First-principles data

Boltzmann equation in the hybrid HSE06 run on Ba3Al2ThO8 in Pc finished: average phonon linewidth as a percentage of frequency at 600 K from a BTE calculation at the HSE06 level = 8.01 %